## Pb7Bi4Te11Se2 (P-1)
r2SCAN meta-GGA results
formation energy: -0.40 eV per atom

## Zn4Si (R-3m), no spin
r2SCAN meta-GGA results
formation energy: 0.14 eV per atom

## monoclinic Cs<sub>4</sub>Cu<sub>2</sub>Cd<sub>5</sub>S<sub>8</sub> (C2, monoclinic)
r2SCAN meta-GGA results
formation energy: -0.94 eV per atom

## γ′-V<sub>2</sub>O<sub>5</sub>
r2SCAN+rVV10 results
formation energy: -2.48 eV per atom
experiment: V2O5 (Pmmn): formation enthalpy -1600 kJ/mol, or -2.3 eV/atom (298 K)

## KCl (P63/mmc)
r2SCAN meta-GGA results
formation energy: -2.21 eV per atom
experiment: KCl (cubic, Fm-3m): formation enthalpy -436.7 kJ/mol

## monoclinic ordered Ga<sub>1.5</sub>Al<sub>0.5</sub>O<sub>3</sub> (Cm, monoclinic)
r2SCAN meta-GGA results
formation energy: -2.38 eV per atom

## SrSeF (C2/m)
r2SCAN+U results
formation energy: -2.82 eV per atom

## tetragonal TiSnO<sub>3</sub> (I4, tetragonal)
r2SCAN meta-GGA results
formation energy: -2.51 eV per atom

## NOF3 (P63mc)
r2SCAN+rVV10 results
formation energy: -0.60 eV per atom

## Sc4ZrAu5 (P4/m)
r2SCAN meta-GGA results
formation energy: -0.79 eV per atom

## monoclinic ordered Sc<sub>2</sub>Se<sub>2.5</sub>S<sub>0.5</sub> (C2/m, monoclinic)
HSE06 hybrid DFT results
formation energy: -1.88 eV per atom

## trigonal PdAu<sub>2</sub>Po<sub>3</sub>Te<sub>3</sub> (P31m, trigonal)
r2SCAN meta-GGA results
formation energy: -0.13 eV per atom